r²SCAN run on O vacancy with added 2 F near the interface of SiO2 on Si(001) (model 2), 0.2 Å into the amorphous SiO2 from interface 1 (remark: one site in one model; not checked against measurements) finished: binding energy (positive if bound) relative to 2 separate atoms of interstitial F 5.4 Å into the amorphous SiO2 (Fermi level at the VBM of Si) = 4.48 eV, binding energy (positive if bound) relative to 2 separate atoms of interstitial F 5.4 Å into the amorphous SiO2 (Fermi level at mid-gap of Si) = 3.73 eV, binding energy (positive if bound) relative to 2 separate atoms of interstitial F 5.4 Å into the amorphous SiO2 (Fermi level at the CBM of Si) = 2.97 eV
HSE06 run on V_O+2F near the interface of a-SiO2 on a-InGaZnO4 (model 2), 0.5 Å into the amorphous SiO2 from interface 2 (remark: one site in one model; includes a wider rearrangement of the stack; not checked against measurements) finished: dissociation energy into 2 separate interstitial F atoms 5.4 Å into amorphous SiO2 (positive if bound), Fermi level at the valence band maximum of amorphous InGaZnO4 = 2.16 eV, binding energy (positive if bound) relative to 2 separate atoms of interstitial F 5.4 Å into the amorphous SiO2, Fermi level at mid-gap of amorphous InGaZnO4 = 4.79 eV, BE (positive if bound) vs. 2 separate interstitial F 5.4 Å into a-SiO2, EF set at the a-InGaZnO4 CBM = 6.15 eV